DFT results

Within TASK, InCuSi2O6 (R3) is found to have a theoretical maximum bandgap in the neighbourhood of the Fermi energy of 1.424 eV and a theoretical E_LUMO − E_HOMO of 1.089 eV.
Within HSE, ordered Cs0.2Rb0.8F (C2/m) is found to have a theoretical maximum bandgap in the neighbourhood of the Fermi energy of 7.394 eV and a theoretical E_LUMO − E_HOMO of 7.394 eV.
Within GW (G0W0 from r²SCAN), In_Tl in TlNaRb2F6 (Fm-3m) (1 of 4 replaced) is found to have a theoretical maximum bandgap in the neighbourhood of the Fermi energy of 7.574 eV and a theoretical E_LUMO − E_HOMO of 7.574 eV.
Within GGA-PBEsol, As_S in BaLi2SiSSe3 (Cm) (1 of 8 replaced) is found to have a theoretical maximum bandgap in the neighbourhood of the Fermi energy of 1.583 eV and a theoretical E_LUMO − E_HOMO of 0.000 eV.
Within HSE, Li substituting for Mg in MgCdS2 (P-4m2) (1 in 8) is found to have a theoretical maximum bandgap in the neighbourhood of the Fermi energy of 2.958 eV and a theoretical E_LUMO − E_HOMO of 0.000 eV.
A neutral Se vacancy (site 5 of 5) in Sn4GeSe10 (P-3m1) (45-atom cell) was studied in HSE06+D3(BJ), where its theoretical maximum bandgap in the neighbourhood of the Fermi energy equals 0.457 eV and its theoretical E_LUMO − E_HOMO equals 0.457 eV.
Within HSE, Sb_Si in GaCuSiO4 (I2_12_12_1) (1 of 4 replaced) is found to have a theoretical maximum bandgap in the neighbourhood of the Fermi energy of 1.172 eV, a theoretical E_LUMO − E_HOMO of 1.027 eV, a total magnetization of the cell of 1 μB and a maximum spin magnetic moment on a single atom of 0.585 μB.
Within rSCAN, RhBaO6I (P312) is found to have a theoretical maximum bandgap in the neighbourhood of the Fermi energy of 1.829 eV and a theoretical E_LUMO − E_HOMO of 1.829 eV.
Within HSE, a neutral N vacancy (site 4 of 4) in Al3N2P (Cm) (36-atom cell) is found to have a theoretical maximum bandgap in the neighbourhood of the Fermi energy of 0.361 eV, a theoretical E_LUMO − E_HOMO of 0.305 eV, a total magnetization of the cell of 1 μB and a maximum spin magnetic moment on a single atom of 0.062 μB.
Within HSE, VNiO4 (Imma) is found to have a theoretical maximum bandgap in the neighbourhood of the Fermi energy of 1.782 eV, a theoretical E_LUMO − E_HOMO of 1.782 eV and a maximum spin magnetic moment on a single atom of 0.931 μB.
Within HSE06@PBE, YGe2TaO8 (I-4m2) is found to have a theoretical maximum bandgap in the neighbourhood of the Fermi energy of 5.641 eV and a theoretical E_LUMO − E_HOMO of 5.641 eV.
Within r²SCAN, W2BiAgO8 (I-4) is found to have a theoretical maximum bandgap in the neighbourhood of the Fermi energy of 2.759 eV and a theoretical E_LUMO − E_HOMO of 2.759 eV.